Simulation summary

| Formula | Symmetry | Case | Functional | Result |
|---|---|---|---|---|
| carbon dioxide (CO₂) | Pbcn, #60 | under 1 GPa pressure | r²SCAN | calculated smallest direct gap 7.270 eV |
| Al₅As₅InSb | P3m1, #156 | under 2 GPa pressure | HSE | calculated smallest direct gap 1.399 eV; median ħω of optical transitions 5.138 eV |